Simulation summary

1. amorphous Ti71Ta16Zr13 oxide: r²SCAN with HSE06's shift (remark: a learned potential made the glass) computed Tauc gap 4.17 eV, refractive index at 633 nm 2.316
2. 76SiO2·24TiO2 glass: r²SCAN with HSE06's shift (remark: a learned potential made the glass) computed Tauc gap 4.87 eV, refractive index at 633 nm 1.599
3. amorphous In40Zn32Sn28 oxide: DFT (r2SCAN) (remark: a learned potential made the glass) static dielectric constant 16.2
4. Si39B16C45 glass (mass density 2.474 g cm⁻³): r²SCAN+rVV10 (remark: a learned potential made the glass) Young's modulus 236 GPa, mean bond length 1.885 Å, formation energy 0.207 eV/atom, pressure -11 GPa
5. 69.5Y2O3-18.6ZrO2-11.9MgO glass (mol%): r²SCAN with HSE06's shift (remark: a learned potential made the glass) computed Tauc gap 5.24 eV, refractive index at 633 nm 1.997
6. amorphous Sn40Ga36Al24 oxide: DFT (r2SCAN) (remark: a learned potential made the glass) static dielectric constant 12.1
7. Si0.95Ca0.05O0.498N0.968 glass: DFT (r2SCAN) (remark: a learned potential made the glass) static dielectric constant 7.96
8. 59.2SiO2-18.3Na2O-22.5TiO2 glass (mol%): r²SCAN with HSE06's shift (remark: a learned potential made the glass) computed Tauc gap 4.66 eV, refractive index at 633 nm 1.628
9. Sb24Se57Te19 glass: a learned potential density 5.215 g/cm³, number density 31.89 atoms/nm³
10. amorphous Si65B20P15 oxide: r²SCAN with HSE06's shift (remark: a learned potential made the glass) computed Tauc gap 7.98 eV, refractive index at 633 nm 1.468
11. Ge38Te62 glass: r²SCAN+rVV10 (remark: a learned potential made the glass) density 5.413 g/cm³, Young's modulus 22.2 GPa, mean coordination 2.75, mean bond length 2.692 Å, formation energy 0.0589 eV/atom
12. 30.7Al2O3-45.8SiO2-23.5BaO glass (mol%): DFT (r2SCAN) (remark: a learned potential made the glass) static dielectric constant 8.17